Calculated properties

crystal  space group  system  method  V/N [Å³ per atom]
CsBiO3  Pm-3m  -2.4% uniaxial strain along [001]  LDA  16.1
Mo2SSe2Te5W2  Cm, #8  -2.4% biaxial strain in the (100) plane  rVV10  23.5